Within r²SCAN, NaCoFeO3 (Cc) is found to have a mean altermagnetic spin-splitting energy ⟨ΔE⟩ of 0.039 eV and a maximum altermagnetic splitting ΔE$_{max}$ of 0.22 eV.
Within r²SCAN, Co$_{5}$Cu$_{2}$Li$_{2}$O$_{10}$ (P-3m1) is found to have a mean altermagnetic spin-splitting energy ⟨ΔE⟩ of 0.000 eV, a maximum altermagnetic splitting ΔE$_{max}$ of 0.00 eV and a current spin polarization along the optimal direction of 0.0 %.
Within r²SCAN, Mn2OCl2 (Fdd2) is found to have a mean altermagnetic spin-splitting energy ⟨ΔE⟩ of 0.080 eV and a stabilization energy of the best altermagnetic state over the best non-altermagnetic state of 6.5 meV per magnetic atom.
Within r2SCAN+rVV10, NiFeC$_{2}$N$_{4}$ (P-6m2) is found to have a mean altermagnetic spin-splitting energy ⟨ΔE⟩ of 0.001 eV and a stabilization energy of the best altermagnetic state over the best non-altermagnetic state of 25.3 meV per magnetic atom.